{"formula": "GaFeMn", "sg": "Pnma", "xc": "r2SCAN", "polycrystalline P-wave velocity [km/s]": 5.384, "shear sound speed (polycrystalline) [km/s]": 3.055, "elastic-constant Debye temperature T_D [K]": 427.9}
{"formula": "Cr5MgSe8", "sg": "F-43m", "xc": "PET-OMat-S (machine-learned potential)", "polycrystalline P-wave velocity [km/s]": 4.230, "shear sound speed (polycrystalline) [km/s]": 1.822, "elastic-constant Debye temperature T_D [K]": 219.2}
{"formula": "cadmium polonide (CdPo)", "sg": "F-43m", "xc": "PET-MAD-S 1.6 (machine-learned potential)", "polycrystalline P-wave velocity [km/s]": 2.709, "shear sound speed (polycrystalline) [km/s]": 1.248, "elastic-constant Debye temperature T_D [K]": 124.5}
{"formula": "AlZnCoRh", "sg": "F-43m", "xc": "MACE-MPA-0 (machine-learned potential)", "polycrystalline P-wave velocity [km/s]": 5.925, "shear sound speed (polycrystalline) [km/s]": 3.193, "elastic-constant Debye temperature T_D [K]": 452.9}
{"formula": "Mo15Ta", "sg": "Pm-3m", "xc": "PBEsol", "polycrystalline P-wave velocity [km/s]": 6.378, "shear sound speed (polycrystalline) [km/s]": 3.371, "elastic-constant Debye temperature T_D [K]": 450.7}
{"formula": "SnAlFe", "sg": "I4mm", "case": "lattice parameters set to FeAlGe values", "xc": "PBEsol", "polycrystalline P-wave velocity [km/s]": 6.477, "shear sound speed (polycrystalline) [km/s]": 3.147, "elastic-constant Debye temperature T_D [K]": 449.2}
{"formula": "CaMg", "sg": "Pm-3m", "xc": "r2SCAN", "polycrystalline P-wave velocity [km/s]": 5.324, "shear sound speed (polycrystalline) [km/s]": 3.105, "elastic-constant Debye temperature T_D [K]": 325.1}
{"formula": "CuCoO4", "sg": "Cmmm", "case": "lattice parameters set to IrCuO4 values", "xc": "r2SCAN", "polycrystalline P-wave velocity [km/s]": 6.143, "shear sound speed (polycrystalline) [km/s]": 3.448, "elastic-constant Debye temperature T_D [K]": 526.2}
{"formula": "Ni3Fe", "sg": "I4/mmm", "xc": "r2SCAN", "polycrystalline P-wave velocity [km/s]": 6.193, "shear sound speed (polycrystalline) [km/s]": 3.330, "elastic-constant Debye temperature T_D [K]": 500.2, "experiment": "Ni3Fe (phase not stated): Debye temperature = 400 K (calorimetric, approximate value, specific heat)"}
{"formula": "B2 FeRh", "sg": "Pm-3m", "xc": "PET-OMat-S (machine-learned potential)", "polycrystalline P-wave velocity [km/s]": 5.118, "shear sound speed (polycrystalline) [km/s]": 2.258, "elastic-constant Debye temperature T_D [K]": 318.4}
{"formula": "iridium (Ir)", "xc": "MACE-MPA-0 (machine-learned potential)", "polycrystalline P-wave velocity [km/s]": 5.808, "shear sound speed (polycrystalline) [km/s]": 3.199, "elastic-constant Debye temperature T_D [K]": 436.9, "experiment": "longitudinal speed of sound = 5.444 km/s (298 K, quasi-isotropic), transverse speed of sound = 3050 m/s (fcc), Debye temperature = 425 K (A1)"}
{"formula": "Y3SiN", "sg": "Pm-3m", "xc": "PBEsol", "polycrystalline P-wave velocity [km/s]": 6.167, "shear sound speed (polycrystalline) [km/s]": 3.664, "elastic-constant Debye temperature T_D [K]": 444.5}
{"formula": "Co2NiGe", "sg": "P4/mmm", "xc": "PBEsol", "remark": "doubtful: it relaxed to a cell whose proportions differ from the given one's by over 8%", "polycrystalline P-wave velocity [km/s]": 6.053, "shear sound speed (polycrystalline) [km/s]": 3.182, "elastic-constant Debye temperature T_D [K]": 478.1}
{"formula": "Sr2CaCl6", "sg": "C2/m", "xc": "PBEsol", "polycrystalline P-wave velocity [km/s]": 3.070, "shear sound speed (polycrystalline) [km/s]": 1.690, "elastic-constant Debye temperature T_D [K]": 186.4}
{"formula": "L12 Pt3Mn", "xc": "SevenNet-l3i5 (machine-learned potential)", "polycrystalline P-wave velocity [km/s]": 4.343, "shear sound speed (polycrystalline) [km/s]": 2.190, "elastic-constant Debye temperature T_D [K]": 294.9}
{"formula": "Fe2B3", "sg": "Cmcm", "xc": "r2SCAN", "polycrystalline P-wave velocity [km/s]": 7.389, "shear sound speed (polycrystalline) [km/s]": 4.361, "elastic-constant Debye temperature T_D [K]": 725.6}
{"formula": "Cu4YCd", "sg": "F-43m", "xc": "PET-MAD-S 1.6 (machine-learned potential)", "polycrystalline P-wave velocity [km/s]": 4.360, "shear sound speed (polycrystalline) [km/s]": 2.324, "elastic-constant Debye temperature T_D [K]": 312.1}
{"formula": "NiNb3O8", "sg": "Cm", "xc": "PBEsol", "polycrystalline P-wave velocity [km/s]": 6.740, "shear sound speed (polycrystalline) [km/s]": 3.299, "elastic-constant Debye temperature T_D [K]": 470.4}
{"formula": "Pd2FeMn", "sg": "I4/mmm", "xc": "PBEsol", "remark": "not the ground state; doubtful: it relaxed to a cell whose proportions differ from the given one's by over 8%", "polycrystalline P-wave velocity [km/s]": 5.122, "shear sound speed (polycrystalline) [km/s]": 2.617, "elastic-constant Debye temperature T_D [K]": 364.8}
{"formula": "ordered Nb3Al0.5In0.5", "sg": "Pm-3", "xc": "PET-MAD-S 1.6 (machine-learned potential)", "polycrystalline P-wave velocity [km/s]": 4.930, "shear sound speed (polycrystalline) [km/s]": 2.382, "elastic-constant Debye temperature T_D [K]": 303.1}
{"formula": "Pt4FeZr", "sg": "F-43m", "xc": "EAM (force field)", "polycrystalline P-wave velocity [km/s]": 4.117, "shear sound speed (polycrystalline) [km/s]": 1.817, "elastic-constant Debye temperature T_D [K]": 243.3}
{"formula": "Mn5CrTi6", "sg": "Cmmm", "xc": "r2SCAN", "remark": "doubtful", "polycrystalline P-wave velocity [km/s]": 5.097, "shear sound speed (polycrystalline) [km/s]": 3.092, "elastic-constant Debye temperature T_D [K]": 420.8}
{"formula": "Sn6Ru5Fe", "sg": "C2/m", "xc": "PBEsol", "polycrystalline P-wave velocity [km/s]": 5.033, "shear sound speed (polycrystalline) [km/s]": 2.603, "elastic-constant Debye temperature T_D [K]": 324.7}
{"formula": "rock-salt lanthanum nitride", "sg": "Fm-3m", "xc": "MACE-MPA-0 (machine-learned potential)", "polycrystalline P-wave velocity [km/s]": 5.500, "shear sound speed (polycrystalline) [km/s]": 3.007, "elastic-constant Debye temperature T_D [K]": 376.7, "experiment": "Debye temperature = 300 K (calorimetric)"}